DFT results

According to r²SCAN+rVV10, P42/mnm RuO2(110) on Pm-3m BaMoO3(100) has a work of separation per unit area of 2.51 J/m2, a shortest interatomic distance across the interface of 1.82 angstrom and a contact potential difference (CPD) of 2.25 eV.
At the r²SCAN+rVV10 level, a stack of two As monolayers shows a separation energy per unit area of 0.211 J/m2, an interlayer shear force constant per unit area of 10.1 GPa/nm and a van der Waals gap (nucleus to nucleus) of 3.37 angstrom.
According to r²SCAN+rVV10, Ta2Se3 (10-1) (P21/m) on HfO2 (110) (Fm-3m) has a shortest interatomic distance across the interface of 2.11 angstrom and an interface dipole potential of 1.96 eV.
According to HSE06 + spin-orbit coupling, the Ga0.25Al0.75N/Ga0.125Al0.875N heterojunction, (10−10) orientation, at the in-plane lattice constant of AlN has a CBM of Ga0.125Al0.875N relative to Ga0.25Al0.75N of 0.188 eV, a calculated energy gap of Ga0.25Al0.75N of 4.99 eV and a calculated energy gap of Ga0.125Al0.875N of 5.30 eV.
According to r²SCAN+rVV10, LaMg2 (110) (Fd-3m) on RbNdSe2 (10-14) (R-3m) has a shortest interatomic distance across the interface of 2.67 angstrom and an interface dipole potential of 0.510 eV.
According to r²SCAN+rVV10, monolayer HfS2 on Ti(10-10) (remark: the sheet didn't stay whole) has a rigid work of separation of 3.12 J/m2, an equilibrium interlayer distance deq of 1.43 angstrom, a WF of the contact of 3.84 eV and a vacuum level shift on adding the 2D layer of 1.30 eV.
At the r²SCAN+rVV10 with HSE06 band edges level, a Pd5B2 (100) (C2/c)/AlGaN2 (010) (Pmc21) [wurtzite (10-10)] stack, coincidence cell 2 (remark: this method failed a lab check: a barrier's change between two metals on one substrate) shows a Schottky barrier Φn of 2.65 eV and a Schottky barrier Φp of 1.74 eV.
According to r²SCAN+rVV10 with HSE06 band edges, a TaN (11-20) (P-62m)/MgF2 (100) (P42/mnm) stack (remark: this method failed a lab check: a barrier's change between two metals on one substrate) has a Schottky barrier Φn of 3.37 eV and a Schottky barrier Φp of 6.26 eV.
At the r²SCAN+rVV10 level, NaTmS2 (10-14) (R-3m) on CaF2 (110) (Fm-3m), coincidence cell 2 shows a work of separation per unit area of 0.979 J/m2, a shortest interatomic distance across the interface of 2.23 angstrom and an interface dipole potential of 1.77 eV.
According to r²SCAN+rVV10, LaScO3 (100) (orthorhombic perovskite type) covered by Rh (111) (remark: this method failed a lab check: a work of adhesion's change between two substrates) has an interface separation energy of 1.61 J/m2, a work of adhesion Wad (at most 2γ_metal) of 1.61 J/m2 and a θc of 113 degrees.
At the r²SCAN+rVV10 level, Bi2Ti4O11 (100) (C2/c) on NaH (100) (Fm-3m) shows a work of separation per unit area of 0.299 J/m2, a shortest interatomic distance across the interface of 2.05 angstrom and an interface dipole potential of 0.461 eV.
According to r²SCAN+rVV10 with HSE06 band edges, ZrO2 (100) (Pca21)/Cs2PtCl6 (100) (Fm-3m) has a VBM of ZrO2 relative to Cs2PtCl6 of -0.896 eV and a CBM of ZrO2 relative to Cs2PtCl6 of 1.45 eV.